At the PBEsol level, rhombohedral ZrLi₂SeO₆ in #146 (remark: doubtful: two programs disagree under PBEsol) shows a formation enthalpy of -1.95 eV/atom.
At the PET-OMAD-S (machine-learned potential) level, monoclinic InS in #12 (remark: doubtful: it includes the strain energy of another functional's geometry) shows a formation enthalpy of -0.53 eV/atom. In experiments on InS (Pnnm), the formation enthalpy is -138.1 kJ/mol, or -0.7157 eV/atom (298.15 K).
According to PBEsol, LaTaO4 in P-4m2 (remark: doubtful: it includes the strain energy of another functional's geometry) has a formation enthalpy of -3.01 eV/atom.
At the PBEsol level, orthorhombic VZrSi₂ in #26 shows a formation enthalpy of -0.63 eV/atom.
According to PBE, a 2D sheet of As₂S₃ has a formation enthalpy of -0.09 eV/atom.
According to MACE-MPA-0 (machine-learned potential), orthorhombic NiCoPAs in #25 has a formation enthalpy of -0.34 eV/atom.
At the SCAN level, tetragonal Al₄IrPd in #123 (remark: doubtful: it includes the strain energy of another functional's geometry) shows a formation enthalpy of -0.71 eV/atom.
According to AM05, Ti3Ta3C4Si2 in P3m1 has a formation enthalpy of -0.81 eV/atom.
At the MS2 level, tetragonal SbO₂ in #136 (remark: doubtful: it includes the strain energy of another functional's geometry) shows a formation enthalpy of -1.34 eV/atom. In experiments on SbO2 (phase not stated), the formation enthalpy is -1.5687 eV/atom (298 K).
At the PBEsol level, Na12Au2CuAgO8 in Amm2 (remark: doubtful: it includes the strain energy of another functional's geometry) shows a formation enthalpy of -1.09 eV/atom.
According to PBE, monoclinic Co₃RuSi₈ in #12 has a formation enthalpy of -0.41 eV/atom.
At the r²SCAN level, monoclinic Y₂GeSiO₇ in #8 shows a formation enthalpy of -3.17 eV/atom.